First-principles data

Q: What does DFT (PBEsol) give for CoPdO2 delafossite (r2SCAN-optimized geometry)?
A: The resistivity–mean free path product for transport along a, constant-λ approximation is 15.2 ×10⁻¹⁶ Ω m², the c-axis ρ₀λ figure of merit in the constant-mean-free-path approximation is 967 ×10⁻¹⁶ Ω m² and the ρλ product (constant mean free path, from the direction-averaged conductivity) is 22.7 ×10⁻¹⁶ Ω m².

Task: estimate the hybrid DFT (HSE06) result for D022 Al3Ta in I4/mmm, #139 (Al3Ti-type structure) (remark: not checked against measurements).
Answer: resistivity–mean free path product for transport along a, constant-λ approximation 73.3 ×10⁻¹⁶ Ω m², c-axis ρ₀λ figure of merit in the constant-mean-free-path approximation 68.9 ×10⁻¹⁶ Ω m² and direction-averaged ρ₀λ product (constant mean free path approximation) 71.7 ×10⁻¹⁶ Ω m²

Q: What does hybrid DFT (HSE06) give for BaRhIn2 in Cmcm, #63 (r²SCAN geometry, a < c < b setting)?
A: The resistivity–mean free path product for transport along a, constant-λ approximation is 15.4 ×10⁻¹⁶ Ω m², the resistivity–mean free path product for transport along b, constant-λ approximation is 32.1 ×10⁻¹⁶ Ω m², the c-axis ρ₀λ figure of merit in the constant-mean-free-path approximation is 18.7 ×10⁻¹⁶ Ω m² and the ρλ product (constant mean free path, from the direction-averaged conductivity) is 20.0 ×10⁻¹⁶ Ω m².

Task: estimate the TASK result for CuBe2 in Fd-3m, #227 (remark: not checked against measurements).
Answer: ρ₀λ product (constant mean free path approximation) 13.1 ×10⁻¹⁶ Ω m²